Formula & Space group & Case & Theory & Remark & Result \\
\hline
baddeleyite-type hafnia & - & nickel in an interstitial position (Ni_i), charge -1, spin 1/2, about C1 symmetry, nucleus: O with 1 Ni at 1.99 Å and 3 Hf at 2.12 to 2.16 Å, 1.99 Å from the atom with the most spin & DD-PBE0 on HSE06 geometries & this charge is never the stable one & isotropic ¹⁷O HFCC -2.90 MHz; ¹⁷O anisotropic hfi parameter (A∥ − a)/2 -1.59 MHz; ¹⁷O NQCC -1.87 MHz; atomic spin population (Voronoi partitioning) 0.005 electrons \\
α-quartz silica & No. 154 & nitrogen at the oxygen position (NO), charge +1, spin 1, about C1 symmetry, nucleus: O with 2 Si at 1.59 to 1.64 Å, 2.6 Å from the atom with the most spin & r2SCAN on HSE06 geometries & HSE06, which gave the structure, may spread the hole too far; in a test radical the isotropic part was over 25% off the all-electron value & isotropic ¹⁷O HFCC -7.52 MHz; ¹⁷O anisotropic hfi parameter (A∥ − a)/2 -6.50 MHz \\